First-principles data

PBEsol on HSE06 geometries gives molybdenum substituting for aluminum in wurtzite aluminium nitride (charge +2, spin 1/2, about Cs symmetry, nucleus: Al with 4 N at 1.86 to 1.94 Å, 3.21 Å from the atom with the most spin, mean of 2 alike) a quadrupole coupling constant CQ(²⁷Al) of 6.68 MHz and a Voronoi spin population of the atom of 0.010 electrons.

r2SCAN on HSE06 geometries predicts that Hf on Al's site next to Y on Al's site in alpha-Al2O3 (space group R-3c) (charge 0, spin 1/2, about C3 symmetry, nucleus: Al with 6 O at 1.82 to 1.99 Å, 2.9 Å from the atom with the most spin, mean of 3 alike) has a quadrupole coupling constant CQ(²⁷Al) of 3.64 MHz and a Voronoi spin population of the atom of 0.002 electrons.